Simulation summary

c-In2O3, Va(In), charge 0, spin 1/2, on the In site with 6 O at a mean 2.19 Å, about C2 symmetry, nucleus: In with 6 O at 2.07 to 2.28 Å, 4.43 Å from the atom with the most spin, mean of 2 alike by r²SCAN on HSE06 geometries => CQ(¹¹⁵In) 163 MHz, Voronoi spin population of the atom 0.000 electrons